Computed values

molybdenum hemicarbide in Pbcn, dissolved Cu, chemical-potential range limited by precipitation of the pure elements or by vacancies forming spontaneously, without other compounds as competing phases by optB86b-vdW on r2SCAN geometries (remark: the same calculation in r2SCAN missed its lab check) -> equilibrium activation energy for diffusion by the Mo vacancy mechanism, relative to its most stable site (Mo-rich limit) 5.26 eV, C-rich equilibrium activation enthalpy of diffusion via V_Mo, with its most stable site as the zero of energy 4.98 eV
ruthenium–antimony neutral-atom pair in isolation, spin-polarized (unrestricted), lowest state found by scalar-relativistic r2SCAN -> excess of α over β electrons at an interatomic distance of 0.8 Å 1, excess of α over β electrons at an interatomic distance of 0.9 Å 3, excess of α over β electrons at an interatomic distance of 1 Å 3, excess of α over β electrons at an interatomic distance of 1.1 Å 3, excess of α over β electrons at an interatomic distance of 1.2 Å 3, excess of α over β electrons at an interatomic distance of 1.3 Å 1
boron nitride in F-43m, carbon diffusing interstitially, path: the lowest for long-range travel, charge +2 by PBEsol (remark: not checked against measurements) -> migration barrier 1.42 eV, migration volume (positive if pressure raises the barrier) 0.4 Å3, biaxial strain sensitivity of the activation energy for migration, (001) plane, tension positive, signed minimum over orientations -70 meV/%, biaxial strain sensitivity of the activation energy for migration, (001) plane, tension positive, signed maximum over orientations 97 meV/%, minimum strain derivative of the migration barrier over orientations, uniaxial stress along [110] (tensile strain positive) -130 meV/%, upper limit over orientations of the slope of hopping barrier versus tensile strain, uniaxial loading along [110] 59 meV/%
•Si≡Si_2O defect in the near-interface region of HfO2/SiO2 on (001)-oriented Si (structural model 2), 0.5 Å into the Si from interface 1, the upper (001) face of Si against SiO2, total charge 0, reaction: Si• + H2 → Si-H + H by r2SCAN+rVV10 (remark: one path at one site in one model; the released atom ends up bonded, not free; the same calculation in HSE06 missed its lab check) -> activation barrier in the forward direction 0.78 eV, reverse activation energy 1.78 eV, energy of the final state relative to the initial state -1.00 eV
bare, unpassivated (100) TiN, N atom (in N2; bonded to N) of reacted N2O (split into N2 (on Ti) and O (on Ti)), areal coverage of 0.86 per square nanometer by r2SCAN ΔSCF on r2SCAN+rVV10 geometries (remark: not checked against measurements; other products may be lower) -> N 1s core-level shift (CLS) in binding energy from N bonded to N in the free N2O molecule, after addition of the adsorbate-free work function -6.01 eV, N 1s XPS shift, initial-state part (ref. N bonded to N in N2O gas, Φ of adsorbate-free surface added) -0.53 eV, screening contribution to the N 1s binding energy shift vs. N bonded to N in gaseous N2O (adsorbate-free surface work function added) -5.48 eV
amorphous 4:1:1 indium-gallium-zinc oxide, O atom (bonded to 4 In; 2.94 Å from the defect) (the lower in shift of 2 such) at interstitial H (charge +1; as a hydroxyl; nearest metals In at 2.5 Å, In at 2.6 Å, In at 2.8 Å, Ga at 3.1 Å and In at 3.1 Å) by r2SCAN (remark: not checked against measurements; a learned potential made the glass; without the cell's charged background, about 0.2 eV higher per unit of positive charge; with the core hole its sign may differ) -> O 1s BE shift (initial state only) vs. mean O BE of the defect-free film -0.41 eV, defect-induced initial-state shift in the O 1s binding energy of the same atom 0.17 eV
HfO2(-111) (monoclinic, fluorinated surface, 18.3 F/nm²), ligand transfer F* + SiCl2(CH3)2 → Cl* + SiFCl(CH3)2, which hands Cl to a top Hf atom (originally bonded to 5 F and 3 O), surface area of 1.31 nm² per cell by RPBE//r2SCAN+rVV10 (remark: not checked against measurements; includes a rearrangement after desorption; the ligand ends on another atom; the starting site has a lower form; the surface is metastable, as it has a lower form) -> energy change on desorption of the gaseous product -1.99 eV
amorphous ternary oxide containing indium and zinc in a mole ratio of 1 to 2, O vacancy (charge +1; the missing O was bonded to 3 In and 2 Zn; nearest metals Zn at 1.8 Å, In at 2.2 Å, In at 2.4 Å, Zn at 2.5 Å and In at 2.7 Å) by LAK on r2SCAN geometries (remark: not checked against measurements; a learned potential made the glass; it may ionize in a larger cell; this form is never the stable one in HSE06) -> standard deviation of the full EPR spectrum due to In, Ga and H hyperfine splittings 97.1 mT, overall ESR hyperfine broadening from In, Ga and H nuclei (standard deviation σ, single dominant nucleus excluded) 8.7 mT, PR_spin (fraction of cell, ≈160 atoms) 0.086
reaction MoCl* + H* → Mo* + HCl* on Mo/Si-terminated tetragonal MoSi2(110) by harmonic transition-state theory on optB88-vdW//rev-vdW-DF2 (remark: the same calculation in rev-vdW-DF2 missed its lab check on barriers; a lower minimum lies just before the saddle) -> log10 k_fwd (s⁻¹ per site, unit coverages) at 200 °C -10.3, log10 k_fwd (s⁻¹ per site, unit coverages) at 300 °C -6.3, log10 k_fwd (s⁻¹ per site, unit coverages) at 400 °C -3.5
clean Cu(111), C atom (bonded to N, and to 3 Cu of the surface) of intact adsorbed CN, areal coverage of 1.14 per square nanometer by PBEsol ΔSCF on r2SCAN+rVV10 geometries (remark: not checked against measurements) -> C 1s chemical shift from carbon bonded to 4 H in the free CH4 molecule, vacuum-referenced by adding the adsorbate-free surface's work function -1.75 eV
B2 Lu1 Os3 in P6/mmm, at the r2SCAN equilibrium geometry by LAK + Boltzmann transport with a constant relaxation time (remark: the same calculation in r2SCAN missed its lab check on Hall coefficients for a constant mean free path; the mean Hall coefficient's sign depends on the scattering that is assumed) -> weak-field ordinary Hall coefficient at 295 K with the magnetic field along the a axis 1.79 ×10⁻¹⁰ m³/C, low-field ordinary Hall coefficient R_H at 295 K for B ∥ c 2.59 ×10⁻¹⁰ m³/C, ordinary ⟨R_H⟩ (295 K, B → 0, orientation average) 2.06 ×10⁻¹⁰ m³/C
bare Ru(0001), surface Ru atom (bonded to 9 Ru, and to Cl and Ti of the adsorbate; 0.1 Å above the adsorbate-free surface's top heavy atom; one of 2 alike) beside the adsorbed product of the step TiCl3* → TiCl2* + Cl* (earlier: TiCl4 dissociates at its bond to Cl), coverage 0.99 per nm² by RPBE ΔSCF on r2SCAN+rVV10 geometries (remark: its lab check passed, but had no case like this; the product may have lower forms) -> Ru 3d5/2 XPS peak position on a Fermi-referenced binding-energy scale calibrated with one measured line 279.75 eV, Ru 3d5/2 CLS relative to the substrate component -0.24 eV
amorphous InGaZnO4 (cooled at 270 K/ps), Ga atom (bonded to 4 O; 3.87 Å from the defect) at an O vacancy holding one H (charge +1; as H on metal; the missing O was bonded to 1 In and 2 Ga; nearest metals Ga at 1.8 Å, Ga at 2.0 Å, In at 2.5 Å, In at 3.2 Å and Zn at 3.2 Å) by r2SCAN (remark: such values missed their lab check; a learned potential made the glass; includes a lasting rearrangement of the glass) -> ⁷¹Ga quadrupole coupling C_Q (eQV_zz/h) 17.5 MHz, η (EFG) 0.87
SiCl4/fluorinated rutile-GeO2(110) (F_t 5.6 nm⁻², F_br 5.6 nm⁻²), coverage 0.93 × 10¹⁴ cm⁻², molecular state by rev-vdW-DF2//r2SCAN+rVV10 (remark: not checked against measurements; depends on the slab's thickness) -> ΔE_ads (negative means binding) -0.31 eV
the gas-phase dissociative electron attachment e⁻ + Ru(CO)4(PH3) → Ru(CO)3(PH3)⁻ + CO by B2GP-PLYP-D3(BJ)//ωB97X-D3(BJ) (remark: not checked against measurements) -> reaction threshold energy from thermochemistry at 0 K -0.07 eV
amorphous 5:1:3 indium-gallium-zinc oxide, O atom (bonded to 3 In and 1 Zn at 2.06 to 2.34 Å), defect-free quenched configuration #3 by r2SCAN (remark: such values missed their lab check; a learned potential made the glass) -> nuclear quadrupole coupling constant C_Q of ¹⁷O 3.47 MHz, η (EFG) 0.68